compound  symmetry  case  theory  remark  result
dicalcium ruthenate  I4/mmm  -  DFT (r2SCAN)  -  D_calc 4.652 g/cc; avg. NN distance rNN 2.034 Å; unit-cell edge length a 3.789 Å; lattice constant c 12.20 Å; ⟨dNN⟩ (Ru site, 6-fold coordination) 1.948 Å
3R-WS2  R3m  +1.5% uniaxial strain along [1-100]  SevenNet-l3i5+D3(BJ) (machine-learned potential)  -  E_strain 1.943 meV per atom; applied uniaxial stress (σ > 0 for tension) 2.395 GPa
ZrMn6GaSn5  P-6m2  -  DFT (r2SCAN)  -  magnetic moment 1.60 μ_B/atom
Fe3Pt12Al  P4/mmm  +0.75% biaxial strain in the (001) plane  DFT (r2SCAN)  -  magnetic moment 0.33 μ_B/atom
Na2RbAsF6  Fm-3m  -  DFT (PBEsol)  -  optical reflectance for 589 nm light 5.460 %; refractive index at a wavelength of 589 nm 1.610; 589 nm extinction coefficient 0.000; refractive index at a wavelength of 193 nm 1.460; 193 nm extinction coefficient 0.205
Hf2Ge  I4/mcm  -3% uniaxial strain along [110]  vdW-DF3-opt1  -  E_strain 12.47 meV per atom; applied uniaxial stress (σ > 0 for tension) -6.896 GPa
Fe2NiB2  P4/mbm  -  DFT (LDA)  doubtful  C44 217.3 GPa; spin-orbit-induced magnetic anisotropy energy (positive for an easy axis) 0.050 meV per atom; uniaxial magnetocrystalline anisotropy constant Ku (positive for easy axis) 1.017 MJ/m³; orbital part of the moment on the most strongly magnetic element 0.008 μB; polycrystalline Poisson's ratio ν (Hill average) 0.311; polycrystalline longitudinal sound velocity 7.937 km/s
Ba2Fe2OSe2Br2  I4/mmm  -  DFT (r2SCAN)  -  formation enthalpy -1.52 eV/atom
Nb3WAl2C2  P3m1  -  hybrid DFT (HSE06)  -  atomic volume 14.0 Å³ per atom
Rb2GeClBr5  I4mm  -  DSH  -  calculated E_gap 3.55 eV
ordered Hf0.5Zr0.5S1.5Te0.5  P3m1  -  PET-OMat-S (machine-learned potential)  doubtful: it includes the strain energy of another functional's geometry  formation enthalpy -1.39 eV/atom
Sr3Ta2TiO9  P-3m1  -1.6% uniaxial strain along [11-20]  DFT (r2SCAN)  -  average transverse strain 0.476 %